Simulation summary

the Sn recoil in GaAs under +1.4% strain was studied in VASP (LDA), where its displacement threshold equals 11.4 eV, its energy of the Frenkel pair equals 5.34 eV, its barrier against return equals 0.466 eV and its pair's relaxation volume equals 1.60 Å³.

Si knocked out of Si at +2% strain was studied in our DFT code (PBE, frozen lattice), where its displacement threshold equals 8.08 eV and its barrier against return equals 0.323 eV.

Within VASP (LDA), the Cd recoil in InP under −1% strain is found to have a displacement threshold of 7.64 eV, a barrier against return of 0.469 eV and a pair's relaxation volume of -13.5 Å³.

Within PBEsol Born-Oppenheimer dynamics, the Ga recoil in GaAs under −1% strain is found to have a displacement threshold of 7.41 eV.

the Hg recoil in AlAs under −1.6% strain was studied in VASP (LDA), where its displacement threshold equals 9.07 eV, its least electron energy that displaces equals 542 keV, its energy of the Frenkel pair equals 4.22 eV and its pair's relaxation volume equals -9.71 Å³.

the Ga recoil in GaP under +1.5% strain was studied in VASP (LDA), where its displacement threshold equals 8.94 eV, its energy of the Frenkel pair equals 5.44 eV, its barrier against return equals 0.365 eV and its pair's relaxation volume equals 0.402 Å³.

the Tl recoil in GaAs under −0.5% strain was studied in PBEsol Born-Oppenheimer dynamics, where its displacement threshold equals 8.22 eV.

Within PBEsol Born-Oppenheimer dynamics, the Tl recoil in InSb is found to have a displacement threshold of 5.19 eV.

Within VASP (LDA), the Si recoil in GaSb under −2% strain is found to have a displacement threshold of 5.68 eV, a barrier against return of 0.667 eV and a pair's relaxation volume of -13.9 Å³.

Within PBEsol Born-Oppenheimer dynamics, the In recoil in InAs under −0.5% strain is found to have a displacement threshold of 7.61 eV.

the Tl recoil in InAs under −1.5% strain was studied in VASP (LDA), where its displacement threshold equals 9.24 eV, its barrier against return equals 0.580 eV and its pair's relaxation volume equals -17.6 Å³.

Within VASP (LDA), the Ge recoil in SiC is found to have a displacement threshold of 27.7 eV, a least electron energy that displaces of 584 keV, an energy of the Frenkel pair of 15.8 eV and a barrier against return of 0.586 eV.

the Al recoil in GaAs under +2.2% strain was studied in VASP (LDA), where its displacement threshold equals 7.25 eV, its least electron energy that displaces equals 82.5 keV, its energy of the Frenkel pair equals 4.02 eV and its barrier against return equals 0.394 eV.

In knocked out of GaP at +1.5% strain was studied in VASP (LDA), where its displacement threshold equals 11.9 eV, its energy of the Frenkel pair equals 5.81 eV, its barrier against return equals 0.269 eV and its pair's relaxation volume equals -0.728 Å³.

the Tl recoil in InP under −1.6% strain was studied in VASP (LDA), where its displacement threshold equals 11.1 eV, its energy of the Frenkel pair equals 4.79 eV, its barrier against return equals 0.412 eV and its pair's relaxation volume equals -13.6 Å³.

the Cd recoil in GaP under +0.8% strain was studied in PBEsol Born-Oppenheimer dynamics, where its displacement threshold equals 6.81 eV.

Ge PKA in Ge (ε = +1.5%) was studied in VASP (LDA), where its displacement threshold equals 7.13 eV, its least electron energy that displaces equals 198 keV, its barrier against return equals 0.567 eV and its pair's relaxation volume equals -1.74 Å³.

Within VASP (LDA), the Hg recoil in InP under +1% strain is found to have a displacement threshold of 7.42 eV, a least electron energy that displaces of 466 keV, a barrier against return of 0.234 eV and a pair's relaxation volume of -6.79 Å³.

the Sn recoil in InAs under −2.5% strain was studied in VASP (LDA), where its displacement threshold equals 10.6 eV, its barrier against return equals 1.05 eV and its pair's relaxation volume equals -17.5 Å³.

Within VASP (LDA), the Tl recoil in GaSb under +1% strain is found to have a displacement threshold of 7.92 eV, a least electron energy that displaces of 497 keV, a barrier against return of 0.472 eV and a pair's relaxation volume of -7.77 Å³.

the Hg recoil in GaP under +1.5% strain was studied in our DFT code (PBE, frozen lattice), where its displacement threshold equals 9.16 eV, its least electron energy that displaces equals 546 keV, its energy of the Frenkel pair equals 7.57 eV and its barrier against return equals 1.59 eV.

Within VASP (LDA), the In recoil in GaAs under −1% strain is found to have a displacement threshold of 11.5 eV, an energy of the Frenkel pair of 4.70 eV, a barrier against return of 0.422 eV and a pair's relaxation volume of -6.70 Å³.

Cd knocked out of AlP at +0.7% strain was studied in VASP (LDA), where its displacement threshold equals 8.92 eV, its least electron energy that displaces equals 342 keV, its energy of the Frenkel pair equals 4.79 eV and its barrier against return equals 0.351 eV.

Within PBEsol Born-Oppenheimer dynamics, the Tl recoil in AlAs under −2% strain is found to have a displacement threshold of 9.26 eV.

the In recoil in GaN was studied in VASP (LDA), where its displacement threshold equals 26.8 eV, its least electron energy that displaces equals 791 keV, its barrier against return equals 0.116 eV and its pair's relaxation volume equals 16.9 Å³.